DFT results

r2SCAN+rVV10 predicts that MoO2Cl2 adsorbed on a full inhibitor layer of acetic acid (bound by AcOH + OH* → C2H3O2* + H2O; 4.5 per nm²) on hydroxylated m-ZrO2(-111) with 4.5 × 10¹⁴ bridging OH/cm² (1.33 nm² surface unit cell) has a shortest distance from the molecule's O to the surface's Zr of 2.34 angstrom, a shortest distance from the molecule's Cl to the surface's Zr of 2.65 angstrom, a shortest distance from the molecule's Mo to the surface's O of 1.94 angstrom, a vertical distance of the precursor's Mo above the undisturbed layer's highest heavy atom of -1.3 angstrom and a total Bader charge of the adsorbed molecule of -0.27 e.